First-principles data

According to r²SCAN, CsCO2N6 in P2_1/c has a hole mass 8° off [10−1] of 3.4 m_0 and a hole mass 17° off [101] of 5.0 m_0. According to r2SCAN+rVV10, AuLaSrSeS2 in Cmcm (remark: elastically unstable) has a calculated density of 6.14 g/cm³. At the r²SCAN level, AgScS2 in R3m shows a number of 4d electrons per silver atom in filled states of 9.8, an occupied Ag 4d band center relative to the valence band maximum of -3.21 eV, a number of 3d electrons per scandium atom in filled states of 1.6, a number of 3p electrons per sulfur atom in filled states of 4.9 and an occupied S 3p band center relative to the valence band maximum of -2.70 eV. At the r2SCAN shifted to the HSE06 gap level, Zn3La3Ge2SbO14 in P321 shows an optical absorption edge at 1 μm⁻¹ (direct transitions only) of 5.08 eV, a calculated absorption onset energy minus bandgap of 0.31 eV, an optical absorption edge at 10 μm⁻¹ (direct transitions only) of 6.04 eV, a direct optical absorption coefficient α at λ = 589 nm of 0.00 per μm and an ideal PCE at 0.5 μm absorber thickness (direct transitions only) of 0.0 %. At the r2SCAN+rVV10 level, BaRhPtBi2 in P21/m shows a Ba 5d projected DOS at the Fermi level (states/eV per Ba atom) of 0.40, a Rh 4d projected DOS at the Fermi level (states/eV per Rh atom) of 0.90, a Pt 5d projected DOS at the Fermi level (states/eV per Pt atom) of 0.28, a Bi 6s projected DOS at the Fermi level (states/eV per Bi atom) of 0.047 and a Bi 6p projected DOS at the Fermi level (states/eV per Bi atom) of 0.46. According to r²SCAN, Cu2Bi2O2TeSe in P4mm has an effective mass of electrons of 0.28 m_0. According to r²SCAN, KLiBaF4 in Cmcm has an average Bader charge of K of 0.88 e, an average Bader charge of Li of 0.91 e, an average Bader charge of Ba of 1.70 e and an average Bader charge of F of -0.87 e. According to r²SCAN, Na3ScB2O6 in P2_1/c has a bulk modulus K of 81 GPa.